DFT results

tetragonal HgGeBi₂ in #122 by OFR2 (remark: doubtful: it includes the strain energy of another functional's geometry) → formation energy per atom 0.2 eV/atom